Calculated properties

Formula & Symmetry & measured & Theory & Formation energy [eV/atom] \\
\hline
rock-salt EuO & - & formation enthalpy -590 kJ/mol, or -3.06 eV/atom & r²SCAN & -3.0 \\
Mg$_{12}$Ga$_{14}$Sn$_2$Se$_{21}$S$_{14}$ & P$\bar{3}$ & - & HSE06+D3 & -1.0 \\
Sc3CO2 & C2/c & - & GGA-PBEsol & -2.4 \\
Sr$_3$B$_3$N$_4$SCl & Cmc2$_1$ & - & r2SCAN+rVV10 & -1.6 \\